First-principles data

a-In20.4Zn12.2Sn8.2O59.2 was studied in r2SCAN with HSE06's shift (remark: a learned potential made the glass), where its optical constant n at 633 nm equals 2.121.

Within r²SCAN, a-Al20.5Si17.4O55.3N6.8 (remark: a learned potential made the glass) is found to have a static relative permittivity of 6.53.

a-GaGeSeS (atomic ratio Ga:Ge:Se:S = 11:31:50:8) was studied in r²SCAN (remark: a learned potential made the glass), where its static relative permittivity equals 14.1.

a-Zn17.7Si12.3In7.8Al3.3O58.9 was studied in r2SCAN+rVV10 (remark: a learned potential made the glass), where its density ρ equals 4.496 g/cm^3, its elastic modulus (E) equals 81.1 GPa, its average cation coordination number equals 4.37, its mean bond length equals 1.911 angstrom and its ΔE_form equals -2.25 eV/atom.

a-GeSbSe (atomic ratio Ge:Sb:Se = 6:6:88) was studied in r2SCAN with HSE06's shift (remark: a learned potential made the glass; this method failed a lab check: Tauc gap, between like materials), where its computed E_g (Tauc) equals 1.37 eV.

Within r2SCAN with HSE06's shift, a-Hf21.5Y8Ti5.2O65.3 (remark: a learned potential made the glass) is found to have a computed E_g (Tauc) of 4.42 eV and an optical constant n at 633 nm of 2.106.

Within r2SCAN+rVV10, a-In21.2Ga14.5Hf3.5O60.7 (remark: a learned potential made the glass) is found to have a density ρ of 6.612 g/cm^3, an elastic modulus (E) of 115 GPa, an average cation coordination number of 5.32, a mean bond length of 2.069 angstrom and a ΔE_form of -2.06 eV/atom.

a-Si16.6P8.6B8O66.8 was studied in r2SCAN with HSE06's shift (remark: a learned potential made the glass), where its computed E_g (Tauc) equals 7.80 eV and its optical constant n at 633 nm equals 1.476.

a-Sn20.9Ga11.7Zn4O63.4 was studied in r2SCAN+rVV10 (remark: a learned potential made the glass), where its density ρ equals 6.201 g/cm^3, its elastic modulus (E) equals 125 GPa, its average cation coordination number equals 5.45, its mean bond length equals 2.018 angstrom and its ΔE_form equals -1.81 eV/atom.

Within r²SCAN, a-Sn20.8Ge8.5In4.8O65.9 (remark: a learned potential made the glass) is found to have a static relative permittivity of 14.0.

a-In17Zn17Ga4.3Sn4.3O57.4 was studied in r2SCAN with HSE06's shift (remark: a learned potential made the glass), where its optical constant n at 633 nm equals 2.090.

a-Al26.3Hf15.4O34.4N23.9 was studied in r²SCAN (remark: a learned potential made the glass), where its static relative permittivity equals 13.6.

Within r2SCAN with HSE06's shift, a-Hf21.5Si10.2Mg2.4O65.9 (remark: a learned potential made the glass) is found to have a computed E_g (Tauc) of 5.92 eV and an optical constant n at 633 nm of 1.879.

Within r2SCAN with HSE06's shift, a-Si34.9B4.8O27.2N33.2 (remark: a learned potential made the glass) is found to have a computed E_g (Tauc) of 4.91 eV and an optical constant n at 633 nm of 1.803.

Within r2SCAN with HSE06's shift, a-GaGeTeS (atomic ratio Ga:Ge:Te:S = 16:18:35:31) (remark: a learned potential made the glass) is found to have an optical constant n at 1550 nm of 3.301.

Within r2SCAN+rVV10, a-Al27.4Ta5.2Ti4.4O63 (remark: a learned potential made the glass) is found to have a density ρ of 4.217 g/cm^3, an elastic modulus (E) of 144 GPa, an average cation coordination number of 4.85, a mean bond length of 1.855 angstrom and a ΔE_form of -3.19 eV/atom.

Within r²SCAN, a-SiSe (atomic ratio Si:Se = 24:76) (remark: a learned potential made the glass) is found to have a static relative permittivity of 6.22.

Within r²SCAN, a-Al29.8Ca12.8O57.4 (remark: a learned potential made the glass) is found to have a static relative permittivity of 10.2.

a-AsSbTe (atomic ratio As:Sb:Te = 21:32:47) was studied in r2SCAN+rVV10 (remark: a learned potential made the glass), where its density ρ equals 5.810 g/cm^3, its elastic modulus (E) equals 24.4 GPa, its average coordination number equals 2.71, its mean bond length equals 2.803 angstrom and its ΔE_form equals 0.0487 eV/atom.

Within r2SCAN with HSE06's shift, a-Si22.7Al8.1Ca5.9O63.4 (remark: a learned potential made the glass) is found to have a computed E_g (Tauc) of 6.88 eV and an optical constant n at 633 nm of 1.557.

a-GeAsSbS (atomic ratio Ge:As:Sb:S = 6:14:16:64) was studied in r2SCAN with HSE06's shift (remark: a learned potential made the glass), where its optical constant n at 1550 nm equals 2.478.

a-GeAsTeSe (atomic ratio Ge:As:Te:Se = 18:23:7:52) was studied in r2SCAN+rVV10 (remark: a learned potential made the glass), where its density ρ equals 4.415 g/cm^3, its elastic modulus (E) equals 16.4 GPa, its average coordination number equals 2.60, its mean bond length equals 2.436 angstrom and its ΔE_form equals -0.0861 eV/atom.

Within r2SCAN with HSE06's shift, a-Hf13.8Ta11.3Ti6.3O68.6 (remark: a learned potential made the glass) is found to have a computed E_g (Tauc) of 4.39 eV and an optical constant n at 633 nm of 2.136.

Within r2SCAN with HSE06's shift, amorphous Ta41Hf27Zr27Al5 oxide (remark: a learned potential made the glass) is found to have a computed E_g (Tauc) of 4.84 eV and an optical constant n at 633 nm of 2.134.